r2SCAN+rVV10 gives the tantalum hemicarbide (01-11)/indium nitride (11-20) interface a minimum interfacial distance of 1.97 Å and a potential step due to the interface dipole of 0.0247 eV.
r2SCAN+rVV10 gives the PtAl(110)/cubic zinc sulfide (110) interface a minimum interfacial distance of 2.26 Å and a potential step due to the interface dipole of -0.264 eV.
r2SCAN+rVV10 predicts that the neodymium monoselenide (100)/dicalcium silicide (100) interface has a minimum interfacial distance of 2.77 Å and a potential step due to the interface dipole of 0.536 eV.
r2SCAN+rVV10 predicts that the tantalum dioxide (100)/boron arsenide (110) interface has a minimum interfacial distance of 1.40 Å and a potential step due to the interface dipole of 0.440 eV.
r2SCAN+rVV10 predicts that the LaCu2(10-10)/zinc antimonate (101) interface has a minimum interfacial distance of 1.98 Å and a potential step due to the interface dipole of -2.57 eV.
r2SCAN+rVV10 gives Pm-3m PrCd(110) on Fm-3m KF(100), fit 2 a minimum interfacial distance of 2.53 Å and a potential step due to the interface dipole of 3.30 eV.
r2SCAN+rVV10 predicts that the chromium aluminum carbide (0001)/cubic zinc sulfide (111)B interface, fit 2 has a minimum interfacial distance of 2.24 Å and a potential step due to the interface dipole of -0.547 eV.
r2SCAN+rVV10 gives the TiTc(110)/cubic zinc sulfide (110) interface a minimum interfacial distance of 2.39 Å and a potential step due to the interface dipole of 0.272 eV.
r2SCAN+rVV10 gives the cadmium telluride (111)B/barium tritelluride (100) interface a minimum interfacial distance of 2.74 Å.
r2SCAN+rVV10 predicts that the yttrium orthoaluminate (001)/trigonal silica(10-10) interface has a minimum interfacial distance of 1.61 Å.
r2SCAN+rVV10 gives the tantalum dioxide (101)/silicon(111) interface a minimum interfacial distance of 1.71 Å and a potential step due to the interface dipole of -1.57 eV.
r2SCAN+rVV10 gives Fm-3m NbC(100) on C2/m Ni3Sn4(100) a minimum interfacial distance of 1.82 Å.
r2SCAN+rVV10 gives the Gd2BiO2(001)/calcium sulfide (100) interface a minimum interfacial distance of 2.86 Å and a potential step due to the interface dipole of 1.41 eV.
r2SCAN+rVV10 gives P6/mmm NbAu2(11-20) on P-3m1 MgO2H2(0001), fit 2 a minimum interfacial distance of 2.11 Å and a potential step due to the interface dipole of 3.78 eV.
r2SCAN+rVV10 gives the HgIn(11-20)/boron phosphide (100) interface a minimum interfacial distance of 2.32 Å and a potential step due to the interface dipole of -1.35 eV.
r2SCAN+rVV10 gives Pm-3m ScPt3(100) on F-43m CuI(100) a minimum interfacial distance of 2.55 Å and a potential step due to the interface dipole of -0.673 eV.